Sb2AsPF (C2/m, monoclinic) by DFT (LDA) → density of states within about 0.2 eV of the Fermi energy 0.190 states/eV per atom
TaNbN2 (P3m1) by DFT-PBE → density of states within about 0.2 eV of the Fermi energy 0.254 states/eV per atom, average Fermi velocity 3.280 10⁵ m/s
AlIn2AsSb2 (F222, orthorhombic), -3% biaxial strain in the (001) plane by DFT-PBEsol → density of states within about 0.2 eV of the Fermi energy 0.416 states/eV per atom, average in-plane stress (tensile positive) -3.907 GPa
Fe3NiP4 (Pm) by optB88-vdW → density of states within about 0.2 eV of the Fermi energy 0.375 states/eV per atom
Ti2MoRu3Si3 (Amm2) by r2SCAN+rVV10 → density of states within about 0.2 eV of the Fermi energy 0.703 states/eV per atom
FePdB2 (I-4m2), on the lattice of FeNiB2 by DFT-PBEsol → density of states within about 0.2 eV of the Fermi energy 0.587 states/eV per atom, degree of spin polarisation around EF -70.76 %, max. atomic spin moment ms 0.710 Bohr magnetons
HgMgB4C4 (P2/m, monoclinic) by DFT-PBEsol → density of states within about 0.2 eV of the Fermi energy 0.293 states/eV per atom
L12 AuCu3 (Pm-3m) by DFT-PBE → density of states within about 0.2 eV of the Fermi energy 0.296 states/eV per atom, average Fermi velocity 8.376 10⁵ m/s
RuV3CN3 (P3m1, trigonal) by DFT-PBEsol → density of states within about 0.2 eV of the Fermi energy 0.555 states/eV per atom
NbMnP2 (P-3m1, trigonal), at 1.5 GPa by rSCAN → density of states within about 0.2 eV of the Fermi energy 0.538 states/eV per atom, average Fermi velocity 3.700 10⁵ m/s, degree of spin polarisation around EF -29.04 %, max. atomic spin moment ms 2.642 Bohr magnetons
ZnMn6GeC2 (P4/mmm, tetragonal), +1.5% uniaxial strain along [001] by DFT (LDA) → density of states within about 0.2 eV of the Fermi energy 0.853 states/eV per atom, degree of spin polarisation around EF -19.96 %, max. atomic spin moment ms 1.643 Bohr magnetons, strain-induced change in total energy 3.205 meV atom⁻¹, axial stress under uniaxial loading (tensile positive) 6.525 GPa
AlBNSb (Pmm2, orthorhombic), at 3 GPa by PBE+D3(BJ) → density of states within about 0.2 eV of the Fermi energy 0.234 states/eV per atom